Calculations on orthorhombic F$_4$MgZn [Pnc2] with r2SCAN yield an occupation n_3d per Zn atom of 10, a band center ε_3d − E$_{VBM}$ of occupied Zn states of -2.74 eV, an occupation n_2p per F atom of 5.8 and a band center ε_2p − E$_{VBM}$ of occupied F states of -2.60 eV.
Calculations on monoclinic C$_{18}$H$_{10}$S$_2$ [P2$_1$/c] with r²SCAN+rVV10 yield a calculated min. direct gap of 2.69 eV.
Calculations on Na6CdBr2Cl6 [Fm-3m] with r²SCAN+rVV10 yield a mean atoms-in-molecules (AIM) basin volume for Na of 9.2 Å^3, a mean atoms-in-molecules (AIM) basin volume for Cd of 15.9 Å^3, a mean atoms-in-molecules (AIM) basin volume for Br of 39.5 Å^3 and a mean atoms-in-molecules (AIM) basin volume for Cl of 34.6 Å^3.
With r2SCAN, we obtain for hexagonal AgGaSr [P$\bar{6}$m2] an imaginary part of the interband dielectric function at 0.5 eV of 31, an imaginary part of the interband dielectric function at 0.75 eV of 11, an imaginary part of the interband dielectric function at 1 eV of 17, an imaginary part of the interband dielectric function at 1.25 eV of 30, an imaginary part of the interband dielectric function at 1.5 eV of 16 and an imaginary part of the interband dielectric function at 2 eV of 6.6.
Calculations on CaAl2SiO6 [Cc] with r2SCAN yield an average partial charge on calcium by Bader partitioning of 1.62 e, an average partial charge on aluminum by Bader partitioning of 2.58 e, an average partial charge on silicon by Bader partitioning of 3.33 e and an average partial charge on oxygen by Bader partitioning of -1.68 e.
With r²SCAN+U, we obtain for MnFe3Nb8O24 [P1] an opposite-spin valence band edge below the VBM of 1.23 eV and a spin splitting between the conduction band edges of 0.11 eV.
With r2SCAN, we obtain for monoclinic Al$_3$Cu$_7$Y$_2$ [P2/m] a ratio of absorption cross-section to particle volume for a small sphere suspended in water at wavelengths of 400 to 700 nm of 25 μm²/μm³ and a ratio of absorption cross-section to particle volume for a small sphere suspended in water at wavelengths of 700 to 1350 nm of 4.7 μm²/μm³.
Calculations on SiS2 [P21/c] with r²SCAN+rVV10 yield an electron effective mass m$_e$* at 32° from the (001) normal of 0.39 mₑ, an electron effective mass along the b axis of 0.74 mₑ and an effective electron mass at 32° to the a direction of 0.88 mₑ.
Calculations on orthorhombic CoNbNi [Cmcm] with r2SCAN yield a largest sphere-integrated spin magnetic moment of 1.55 μB.
With r2SCAN, we obtain for Tb2ReB6 [Pbam] (remark: 4f levels left out) a calculated band gap E$_g$ of 0.0 eV.
Calculations on trigonal DyMo$_2$O$_8$Rb [P$\bar{3}$m1] with r2SCAN yield an ab-plane effective electron mass of 1.2 mₑ and an electron effective mass along c of 6.3 mₑ.
Calculations on hexagonal CaIn$_2$P$_2$ [P6$_3$/mmc] with HSE06 yield a calculated min. direct gap of 1.25 eV and a calculated E$_g$^SOC of 1.12 eV.
With r²SCAN+rVV10, we obtain for rhombohedral La$_8$NP$_3$Se$_4$ [R$\bar{3}$m] an unscreened free-electron (Drude) plasma energy of 3.09 eV, a minimum Drude plasma frequency over polarization directions of 2.68 eV, a lowest plasmon frequency of 1.59 eV, a transparency window width above the plasmon energy of 0.00 eV, a fraction of incident sunlight absorbed by an opaque specimen of 62 % and a visible light transmittance of a 10 nm film of 76 %.
Calculations on orthorhombic P$_{14}$SnZn [Pnma] with r2SCAN yield an occupation n_3d per Zn atom of 10, a band center ε_3d − E$_{VBM}$ of occupied Zn states of -6.98 eV, an occupation n_5s per Sn atom of 1.8, a band center ε_5s − E$_{VBM}$ of occupied Sn states of -5.44 eV, an occupation n_5p per Sn atom of 1.9 and a band center ε_5p − E$_{VBM}$ of occupied Sn states of -2.94 eV.
Calculations on monoclinic Sc$_5$Se$_7$ [C2/m] with r2SCAN yield an elastic stiffness C44 of 21.0 GPa, an elastic stiffness C55 of 38.2 GPa, an elastic stiffness C66 of 54.2 GPa, an elastic stiffness C15 of -5.7 GPa, an elastic stiffness C25 of -0.4 GPa and an elastic stiffness C35 of 0.4 GPa.
With r2SCAN, we obtain for trigonal CaAl$_2$Si$_2$O$_8$ (CAS2) [P$\bar{3}$c1] an average partial charge on calcium by Bader partitioning of 1.69 e, an average partial charge on aluminum by Bader partitioning of 2.58 e, an average partial charge on silicon by Bader partitioning of 3.33 e and an average partial charge on oxygen by Bader partitioning of -1.69 e.
Calculations on monoclinic GdKS$_4$Si [P2$_1$] with r²SCAN+rVV10 yield an average partial charge on potassium by Bader partitioning of 0.85 e, an average partial charge on gadolinium by Bader partitioning of 1.96 e, an average partial charge on silicon by Bader partitioning of 2.71 e and an average partial charge on sulfur by Bader partitioning of -1.38 e.
Calculations on monoclinic C$_{12}$H$_{18}$O$_4$ [Cc] with r²SCAN+rVV10 yield an effective mass of electrons of 19.00 mₑ.
Calculations on KCrBrCl2 [P4/mmm] with r²SCAN+U+rVV10 yield an orbital-resolved DOS at E$_F$ for Cr 3d (eV⁻¹ per Cr atom) of 0.57, an orbital-resolved DOS at E$_F$ for Br 4p (eV⁻¹ per Br atom) of 0.065 and an orbital-resolved DOS at E$_F$ for Cl 3p (eV⁻¹ per Cl atom) of 0.047.
With r2SCAN, we obtain for orthorhombic Fe$_2$GeRu [Pmmm] a Ge quadrupolar coupling constant C$_Q$ (absolute value) of 32.6 MHz and a highest nuclear quadrupole resonance frequency of germanium of 5.39 MHz.
With r2SCAN, we obtain for tetragonal AgCo$_2$Ti$_3$ [P4/mmm] an imaginary part of the interband dielectric function at 0.5 eV of 74, an imaginary part of the interband dielectric function at 0.75 eV of 50, an imaginary part of the interband dielectric function at 1 eV of 24, an imaginary part of the interband dielectric function at 1.25 eV of 23, an imaginary part of the interband dielectric function at 1.5 eV of 20 and an imaginary part of the interband dielectric function at 2 eV of 15.
With r²SCAN+rVV10, we obtain for AgBiSn2Se4 [P2/m] an ω$_p$ of 1.38 eV, an rms Fermi velocity ⟨v_F²⟩^(1/2) of 4.72 ×10⁵ m/s, a product of resistivity and mean free path of 135 ×10⁻¹⁶ Ω m², a lowest Drude plasma frequency of 1.11 eV, a maximum plasma frequency of 1.61 eV and a resistivity × MFP along the best axis of 109 ×10⁻¹⁶ Ω m².
With HSE06, we obtain for trigonal Ba$_2$Cu$_2$F$_{11}$Y [P3$_2$] a calculated min. direct gap of 4.91 eV.
Calculations on orthorhombic Ag$_2$CaGeSe$_4$ [Pmn2$_1$] with r²SCAN+rVV10 yield a valence-band separation E$_{v1}$ − E$_{v2}$ of 0.00 eV.